Calculated properties

(0001) face of hexagonal-phase La2O3 after hydroxylation, with OH at an areal density of 10.0 nm⁻², O atom (bonded to H and C; donating an H bond to O) of intact adsorbed acetic acid, at a coverage of 0.83/nm²
functional: PBEsol ΔSCF on r2SCAN+rVV10 geometries
remark: its lab check passed, but had no case like this; one of several forms of this termination; the surface is metastable, as it has a lower form; the substrate's O line converged slowly; at best metastable, as a reacted form is lower; a bond of the surface opens; a little less sure, as it converged slowly
ΔBE(O 1s) vs. the substrate peak: 3.30 eV

aminated monoclinic HfO2(001), with 3.8 bridging NH2 and 3.8 bridging OH per nm², O atom (bonded to N of the surface) of reacted O3 (split into HO2 (with H from the slab, on Hf) and H2NO (with NH2 from the slab, with no bond to the surface)), coverage 0.95 per nm²
functional: HSE06 ΔSCF on r2SCAN+rVV10 geometries
remark: not checked against measurements; the surface is metastable, as it has a lower form; other products may be lower; less sure, as electrons probably drifted into a level that the hole pulls down
O 1s binding energy minus that of O bonded to O in gaseous O3: -4.36 eV

amorphous phase of In-Ga-Zn-O with 1:1:4 cation stoichiometry, O atom (of those within 4 Å) whose 1s level changes most at an O vacancy (charge 0)
functional: LAK ΔSCF on r2SCAN geometries
remark: not checked against measurements; a learned potential made the glass; some sites may ionize in a larger cell; some sites include a lasting rearrangement of the glass
average O 1s chemical shift from the mean oxygen binding energy in the defect-free film (25 sites): 0.00 eV
O 1s chemical shift with respect to the average O 1s binding energy in the defect-free film, lowest of 25 sites: -0.62 eV
O 1s chemical shift with respect to the average O 1s binding energy in the defect-free film, highest of 25 sites: 0.73 eV
dispersion (1 s.d.) of oxygen 1s core-level shifts among 25 sites: 0.35 eV
O 1s core-level binding energy shift relative to the O average in the defect-free film, averaged over the 5 sites bonded to 1 Ga and 3 Zn: 0.12 eV
O 1s core-level binding energy shift relative to the O average in the defect-free film, averaged over the 3 sites bonded to 2 In and 2 Zn: 0.24 eV

amorphous HfO2/amorphous In2O3 heterostructure, O atom (bonded to 1 H at 0.97 Å and 2 In at 2.09 to 2.18 Å; bonded to the added H; 2.7 Å into the amorphous In2O3 from the interface) at interstitial H (charge +1; 2.1 Å into the amorphous In2O3 from the interface) in a stack
functional: r2SCAN ΔSCF on HSE06 geometries
remark: atoms' shifts narrowly missed their lab check; one small model of the interface
O 1s BE shift vs. the same atom without the defect: 1.83 eV

amorphous indium gallium oxide with an atomic In:Ga ratio of 3:1, O atom (neighbours In at 2.10 Å (which has 5 O), In at 2.18 Å (5 O), In at 2.35 Å (5 O), In at 2.38 Å (5 O); 2.6 Å from the defect) at an O vacancy holding two H (charge 0; as two H on metals; the missing O was bonded to 4 In; nearest metals In at 2.2 Å, In at 2.2 Å, In at 2.2 Å, In at 2.4 Å and In at 3.7 Å)
functional: LAK ΔSCF on r2SCAN geometries
remark: not checked against measurements; a learned potential made the glass
ΔBE(O 1s) relative to the O mean in the defect-free film: -0.08 eV

amorphous In-Ga-Zn oxide (In:Ga:Zn = 2:3:1), O atom (neighbours Ga at 1.95 Å (which has 5 O), In at 2.09 Å (4 O), In at 2.32 Å (5 O), In at 2.39 Å (6 O); 2.66 Å from the defect) at an O vacancy holding one H (charge +1; as H on metal; the missing O was bonded to 2 In and 2 Ga; nearest metals Ga at 1.9 Å, Ga at 2.2 Å, In at 2.4 Å, In at 2.4 Å and Zn at 3.5 Å)
functional: HSE06 ΔSCF on r2SCAN geometries
remark: not checked against measurements; a learned potential made the glass; without the cell's charged background, about 0.2 eV higher per unit of positive charge
ΔBE(O 1s) relative to the O mean in the defect-free film: 0.05 eV

amorphous Al2O3/amorphous InGaZnO4 heterostructure, O atom (bonded to 3 Al at 1.77 to 2.00 Å; 2.2 Å from the defect's centre; 5.4 Å into the amorphous Al2O3 from the other interface) at an O vacancy (charge +2; 5.1 Å into the amorphous Al2O3 from the interface) in a stack
functional: PBEsol ΔSCF on HSE06 geometries
remark: atoms' shifts narrowly missed their lab check; one small model of the interface; includes a wider rearrangement of the stack
O 1s BE shift vs. the same atom without the defect: 0.95 eV
initial-state component of the O 1s CLS vs. the same atom in the defect-free cell: 1.14 eV
final-state contribution to the O 1s core-level shift relative to the same atom without the defect: -0.19 eV

amorphous SiO2 on amorphous InGaZnO4 (model 2), O atom (bonded to 2 Si at 1.64 to 1.65 Å with an angle of 113°; 3.2 Å from the defect's centre; 5.2 Å into the amorphous SiO2 from the interface) at an O vacancy with added H (charge +1; 5.7 Å into the amorphous SiO2 from the interface) in a stack
functional: r2SCAN ΔSCF on HSE06 geometries
remark: atoms' shifts narrowly missed their lab check; one small model of the interface
O 1s BE shift vs. the same atom without the defect: 0.77 eV